crystal	symmetry	functional	result
cubic CaCuH6Ti	F-43m, no. 216	PET-OMat-S (machine-learned potential)	bulk modulus 59 GPa
tetragonal AgAl3Ba2Tl4	P-4m2, no. 115	r2SCAN	formation energy -0.2 eV/atom